DFT results

Compound & Symmetry & System & Method & Remark & Result \\
\hline
Sr2CuO3 & No. 71 & Bi at the Cu position, 1 out of 5 & r2SCAN+SOC & doubtful: it includes the strain energy of another functional's geometry & energy of substitution 1.68 eV \\
NbVNi & No. 38 & - & r2SCAN meta-GGA & - & lattice parameter along the a axis 8.053 Å; lattice constant b 4.883 Å; cell parameter along the c axis 8.444 Å \\
Ba2IrO6(110) surface & No. 225 & slab thickness = 11.4 Å & r2SCAN meta-GGA & - & calculated energy band gap 0.00 eV \\
BaCaPt & No. 129 & - & DFT (PBEsol) & - & arithmetic mean of the Voigt and Reuss shear moduli 13.17 GPa; Hill Young's modulus E_H 35.43 GPa; elastic tensor component C11 55.66 GPa; elastic tensor component C12 24.25 GPa; elastic tensor component C13 32.99 GPa; elastic tensor component C33 51.75 GPa \\
Ag2Cu5(11-20) surface & No. 166 & slab thickness = 6.7 Å & DFT-LDA & - & work function 4.71 eV \\
perovskite LaYO3(001) surface & - & slab thickness = 11.7 Å & HISS & - & calculated energy band gap 4.80 eV \\
MgAlB4 & No. 191 & Sn at the Mg position, 1 out of 4 & MS-B86bl & doubtful & energy of substitution 2.65 eV \\
VMoRu & P4/nmm & (101) surface, 11.5 Å film & rev-vdW-DF2 & - & work function 4.25 eV \\
Ca4Al2N & - & (110) slab, ~8 Å thick, indexed on the ordered crystal's axes, outermost Ca replaced by Ba & r2SCAN meta-GGA & - & mean density of states in a window of roughly ±0.2 eV centred on E_F 0.435 states/eV per atom \\
Mn4C & Pm-3m & - & r2SCAN meta-GGA & doubtful: a reported test of magnetic order or of stability may not show what is said of it & maximum local spin moment 4.003 μB \\
Bi4As3 & No. 166 & - & HSE06 hybrid DFT & - & mean density of states in a window of roughly ±0.4 eV centred on E_F 0.460 states/eV per atom \\
Yb4As3 & No. 220 & neutral As vacancy defect, supercell size: 28 atoms, chemical potential limit: As-rich & HSE06 hybrid DFT & doubtful: it includes the strain energy of another functional's geometry & defect formation enthalpy ΔH_f 0.28 eV \\